Computed values

Formula & Symmetry & Functional & Remark & Formation energy referenced to the Cm phases of Ge2Si7C3 and Sn2Si7C3 [meV per atom] \\
\hline
SnGeSi7C3 & Cm, monoclinic & vdW-DF2 & doubtful: it includes the strain energy of another functional's geometry & 52.51 \\